Calculated properties

Crystal & Space group & System & Method & Result \\
\hline
Tl2ZnF4 & I4/mmm & - & r2SCAN+SOC & calculated lowest direct band-gap energy E_dir 3.835 eV \\
BiLa14Mg & P4/mmm & neutral vacant La site (site 3 of 5), 32-atom simulation cell, with respect to the elemental phases & MACE-MPA-0 (machine-learned potential) & ΔE_f 1.07 eV \\